Computed values

r²SCAN run on orthorhombic Na2LiRhH4 (space group Cmcm) finished: magnetic moment = 0.0 μB/atom
r²SCAN run on monoclinic Ba3SrCu2Se4 (space group P21) finished: volume = 31 Å³/atom
revTPSS run on orthorhombic YMg2Pt (space group Cmcm) finished: magnetic moment = 0.0 μB/atom
r²SCAN run on monoclinic W2Al4Si(20-1) surface (space group P2/m) finished: surface energy = 1.9 J/m2
r²SCAN run on hexagonal Nb3N2 (space group P6322) finished: formation energy = -0.9 eV/atom
r2SCAN+rVV10 run on tetragonal Cu5AgP2 (space group P-4) finished: formation energy = 0.0 eV/atom
r²SCAN run on orthorhombic MgAl2SiN4 (space group Pmn21) finished: magnetic moment = 0.0 μB/atom
r2SCAN+U run on Fe17Ti6O32 (space group P1) finished: volume = 11 Å³/atom
r²SCAN run on AgScIr2O6 (space group C2/m) finished: volume = 12 Å³/atom
r²SCAN run on tetragonal Be6SiC4 (space group P-4m2) finished: bulk modulus = 210 GPa
r²SCAN run on As2O5 (space group P41212) finished: formation energy = -1.2 eV/atom [experiment: As2O5 (P212121): formation enthalpy = -918 kJ/mol, or -1.359 eV/atom (298 K)]
r²SCAN run on hexagonal dicalcium silicide (Ca2Si) (space group P-62m), (11-20)-oriented surface (remark: may be polar) finished: surface energy = 0.8 J/m2
r2SCAN+U+rVV10 run on Ba4CaScRuMoO12 (space group Pmmn) finished: calculated least direct gap = 1.39 eV
r2SCAN+U run on monoclinic Mg3V7Si5O20(001) surface (space group C2/m) finished: ionization potential = 3.9 eV
r²SCAN run on tetragonal Mg3Mn2Al3 (space group P4/mmm) finished: bulk modulus = 66 GPa
r2SCAN+U run on trigonal La7Ti4OsO21 (space group P-3c1) finished: magnetic moment = 0.0 μB/atom
r2SCAN+rVV10 run on rhombohedral titanium(IV) carbonate (Ti(CO3)2) (space group R-3) finished: volume = 11 Å³/atom
r²SCAN run on orthorhombic Ta2MoN5 (space group Pnn2) finished: calculated band gap = 0.7 eV
r2SCAN+rVV10 run on PtSc2S4 (space group Cmmm) finished: magnetic moment = 0.0 μB/atom
r2SCAN+rVV10 run on hexagonal GaSn4Sb(10-10) surface (space group P63mc) finished: surface energy = 0.6 J/m2
r²SCAN run on monoclinic Sc3N (space group C2/m) finished: magnetic moment = 0.0 μB/atom
r2SCAN+U run on MgFe2O4 (space group Fd-3m) finished: formation energy = -2.1 eV/atom [experiment: formation enthalpy = -2.1135 eV/atom (magnesioferrite, inverse spinel, 298 K)]
r²SCAN run on orthorhombic Ag3GaSiO5 (space group Pna21) finished: formation energy = -1.5 eV/atom
r²SCAN run on trigonal K5BaNb6O18(01-12) surface (space group P-3m1) finished: surface energy = 1.0 J/m2
LAK run on orthorhombic aluminum phosphide (AlP) (space group Pbam) finished: calculated least direct gap = 2.63 eV [experiment: AlP (zincblende, F-43m): smallest direct gap = 3.63 eV (4 K, optical)]
r²SCAN run on LaHfNbO5 (space group R-3m) finished: density = 7.21 g/cm³, energy above competing phases = 280 meV/atom, cohesive energy = 7.07 eV/atom, states at Fermi level = 0.05 per eV per atom
r²SCAN run on tetragonal CoAg6Sn (space group P4/nmm) finished: calculated band gap = 0.0 eV
r²SCAN run on hexagonal CaNb2S6 (space group P-62m) finished: magnetic moment = 0.0 μB/atom
r2SCAN+U run on tetragonal MnOF (space group P-421m) finished: volume = 11 Å³/atom
r²SCAN run on hexagonal barium germanate (BaGeO3) (space group P63/mmc) finished: density = 6.08 g/cm³, cohesive energy = 5.28 eV/atom [experiment: BaGeO3 (hexagonal): density = 4.73 g/cm³]
r²SCAN run on monoclinic TaMo2C2 (space group C2/m), spin polarization neglected finished: density = 11.02 g/cm³, cohesive energy = 7.22 eV/atom, states at Fermi level = 0.392 per eV per atom
r²SCAN run on orthorhombic dichromium phosphide (Cr2P) (space group Pnma), (111)-oriented surface finished: work function = 3.7 eV